DFT results

Formula  Case  Method  Remark  Added area-specific resistance vs. the undoped boundary [fΩ m²]  RA product [fΩ m²]  Average probability of electron reflection [%]  Landauer conductance per unit cross-sectional area [×10¹⁵ S/m²]
Zn at the Σ5 (210)[001] symmetric tilt grain boundary in bcc Mo  substituting for Mo, 1.13 solute atoms per nm²  LAK + Landauer transport  the same calculation in r2SCAN missed its lab check on pure metals' clean boundaries; may not be converged  0.022  1.01  54.2  0.5348
Al at the Σ11 (113) symmetric tilt boundary about [1$\bar{1}$0] in fcc Ir  replacing Ir, 8.16 solute atoms per nm²  r2SCAN + Landauer transport  this method missed its lab check on pure metals' clean boundaries; may not be converged  0.568  0.852  63.4  0.7446
substitutional Co on Ru sites at the Σ3 (112)[1$\bar{1}$0] STGB in CsCl-structured RuAl  boundary loaded with 1.15 solute atoms per nm²  LDA + Landauer transport  the same calculation in r2SCAN missed its lab check on pure metals' clean boundaries; the functionals differ widely on the added resistance; what a magnetic solute adds depends strongly on the functional; the functionals differ on the solute's moment; may not be converged  0.052  0.670  47.8  0.7129
O_i at the (101) twin boundary in TiSi$_{2}$ (C54)  2.49 solute atoms per nm², with a the shortest axis and c the longest  r2SCAN + Landauer transport  this method missed its lab check on pure metals' clean boundaries; may not be converged  0.344  1.33  46.0  0.3471
F at the Σ3(111)[1$\bar{1}$0] symmetric tilt CTB of fcc Rh  replacing Rh, 3.2 solute atoms per nm²  PBEsol + Landauer transport  the same calculation in r2SCAN missed its lab check on pure metals' clean boundaries; may not be converged  0.231  0.308  40.4  1.311
Si at the (11$\bar{2}$1)[1$\bar{1}$00] symmetric tilt grain boundary in hcp Ru  replacing Ru, 1.19 solute atoms per nm²  LAK + Landauer transport  the same calculation in r2SCAN missed its lab check on pure metals' clean boundaries; may not be converged  0.088  0.486  43.3  0.8900
Zn at the fcc Cu Σ13(320)[001] STGB  replacing Cu, 1.45 solute atoms per nm²  r2SCAN + Landauer transport  this method missed its lab check on pure metals' clean boundaries; may not be converged  -0.007  0.111  11.4  1.032
S substituting for Al at the Σ3 (112)[1-10] symmetric tilt grain boundary in CsCl-type NiAl  4.98 solute atoms per nm²  PBEsol + Landauer transport  the same calculation in r2SCAN missed its lab check on pure metals' clean boundaries; the solute changed the boundary's structure; may not be converged  0.698  0.979  50.7  0.5179